Calculated properties

With RPBE, we obtain for GaSc<sub>3</sub>C (Pm-3m, No. 221) a volume of 18.5 Å^3/atom.
Calculations on ScLa (P4/mmm, No. 123) (-1% biaxial strain in the (001) plane) with DFT-LDA yield a volume of 27.1 Å^3/atom.
Calculations on ordered Ba<sub>0.5</sub>Sr<sub>0.5</sub>TiO<sub>3</sub> (Fm-3m, No. 225) (+1.2% biaxial strain in the (110) plane) with rigid-ion Morse (force field) yield a volume of 12.7 Å^3/atom.
With PBE+U, we obtain for FeIn<sub>2</sub>CsF<sub>10</sub> (Pmma, No. 51) a volume of 15.7 Å^3/atom.
With MACE-MPA-0 (machine-learned potential), we obtain for ordered EuIn<sub>0.5</sub>Al<sub>1.5</sub> (R-3m, No. 166) a volume of 23.4 Å^3/atom.
With PET-OMat-S (machine-learned potential), we obtain for ZnBe<sub>3</sub>SSe<sub>3</sub> (R3m, No. 160) a volume of 18.1 Å^3/atom.
Calculations on NiCoRu<sub>2</sub>Si<sub>8</sub> (Cm, No. 8) (-2% uniaxial strain along [010]) with PET-OMat-S (machine-learned potential) yield a volume of 13.8 Å^3/atom.
Calculations on Al3In (Pm-3m) with DFT-LDA yield a volume of 18.1 Å^3/atom.